crystal	symmetry	case	method	remark	Zr-N bond length (most elongated bond of this type) under a shear strain of 14% [Å]	Zr-N bond length (most elongated bond of this type) under a shear strain of 17.5% [Å]	Zr-N bond length (most elongated bond of this type) under a shear strain of 18.8% [Å]	Zr-N bond length (most elongated bond of this type) under a shear strain of 21% [Å]	Zr-N bond length (most elongated bond of this type) under a shear strain of 24.5% [Å]
zirconium nitride (ZrN)	Fm-3m	under (110)[1-10] shear, all other stress components relaxed	r²SCAN	past the first instability in r2SCAN	2.496	2.560	2.585	2.627	2.696